First-principles data

At the r2SCAN+rVV10 level, the (111) surface of Mn2Rh6B in Fm-3m (8.9 Å film) shows an electron work function of 4.88 eV.